DFT results

We ran HISS on oxygen vacancy near the interface of germanium (111) with GeO2 (2.3 Å deep in the a-GeO2 layer measured from interface 1, bonded to 2 Ge) (remark: one site in one model; one charge is only metastable; the same calculation in HSE06 missed its lab check) and found that its (+2/+1) charge transition level above the Ge VBM is -0.44 eV, its (+2/0) charge transition level above the Ge VBM is -0.65 eV and its (+1/0) charge transition level above the Ge VBM is -0.87 eV.